Computed values

Formula	Symmetry	Case	Functional	Quadrupole coupling eQVzz/h of ¹⁷O [MHz]	Net spin on the atom (in its Voronoi cell) [electrons]
monoclinic HfO2	No. 14	Os atom occupying a Hf lattice site (Os_Hf), charge +2, spin 1, about C1 symmetry, nucleus: O with 1 Os at 2.02 Å and 3 Hf at 2.23 to 2.35 Å, 2.02 Å from the atom with the most spin	r²SCAN on HSE06 geometries	-5.45	0.095